one Ru atom on free-standing graphene with a four-atom hole (one C and its three neighbours) (where it lands) was studied in r2SCAN+rVV10 (remark: this method missed its lab check), where its distance from the sheet's mid-plane equals 0.00 Å. Within PBE0-D3(BJ)//ωB97X-D3(BJ), the gas-phase dissociative electron attachment e⁻ + AsH2(iPr) → AsH2 + iPr⁻ (remark: not checked against measurements) is found to have a thermochemical threshold energy at 0 K of 2.77 eV. Within HSE06 ΔSCF on r2SCAN+rVV10 geometries, a Cl atom (in ClHf; bonded to Hf) of the adsorbed product of the step O-H* + (O)2HfCl2* → (O)3HfCl* + HCl (earlier: HfCl4 binds at O-H and loses Cl as HCl, then the grafted group loses Cl as HCl to another O-H) on hydroxylated (0001) surface of α-Al2O3 with a bridging OH density of 15.3 nm⁻² (surface coverage 0.73 nm⁻²) (remark: not checked against measurements; the product may have lower forms) is found to have a core-level Cl 2p3/2 binding-energy shift (relative to Cl bonded to Hf in gaseous HfCl4) of -3.09 eV. Within PBEsol on rescaled r2SCAN geometries, a free-standing (001) nanofilm (thickness 0.59 nm) of NbAs (I4_1md) (4 atomic planes, different top and bottom terminations (top: Nb), ordered array of 8.3 N adatoms per nm² on the upper surface) is found to have a density of states at the Fermi level (per atom of the conductor) of 1.15 states/(eV atom). Within transition-state theory on ωB97M-V//r2SCAN+rVV10, MoO2Br2 adsorbed on a full inhibitor layer of acetic acid (bound by AcOH + OH* → C2H3O2* + H2O; 3.4 per nm²) on a-SiO2 with an OH site density of 4.1 sites/nm² (1.45 nm² supercell) (remark: not checked against measurements; one patch of a glass that a learned potential made; the slab has a lower form; with estimated vibrations) is found to have a Arrhenius activation energy of molecular desorption (400 °C) of 0.95 eV, a log10 of the rate constant of molecular desorption in s⁻¹ (250 °C) of 8.8, a log10 of the rate constant of molecular desorption in s⁻¹ (400 °C) of 10.8 and a log10 of the rate constant of molecular desorption in s⁻¹ (550 °C) of 12.1. Au on Si's site next to interstitial O in diamond cubic Si (Fd-3m) (charge 0, Cs symmetry, local vibrational mode: the 2nd highest of 2, mostly of atoms other than the defect's O) was studied in PBEsol at r2SCAN's lattice, where its harmonic wavenumber (64-site cell, one k-point) equals 573 cm-1. An N atom (in C6H16N, which has no bond to the surface; bonded to H and 3 C) of reacted NEt3 (turned into C6H16N (with H from the slab, with no bond to the surface)) on Ru(0001) slab with H adatoms in threefold fcc sites at full monolayer coverage (surface coverage 0.99 nm⁻²) was studied in RPBE ΔSCF on r2SCAN+rVV10 geometries (remark: not checked against measurements; other products may be lower; the hole is probably overscreened in this small cell; a charge-transfer final state, so the main line may lie higher), where its core-level N 1s binding-energy shift (relative to N bonded to 3 C in gaseous NEt3, after adding the adsorbate-free surface's work function) equals 3.51 eV. Boron at the titanium position (B_Ti) in anatase TiO2 (I4_1/amd) was studied in DFT-r2SCAN (remark: this charge state isn't settled), where its distance from the B atom to its nearest neighbour, O (charge +3) equals 1.41 Å, its displacement of the B atom from the lattice site (charge +3) equals 0.96 Å, its distance from the B atom to its nearest neighbour, O (charge +2) equals 1.40 Å, its displacement of the B atom from the lattice site (charge +2) equals 1.01 Å, its distance from the B atom to its nearest neighbour, O (charge -1) equals 1.37 Å and its displacement of the B atom from the lattice site (charge -1) equals 1.12 Å.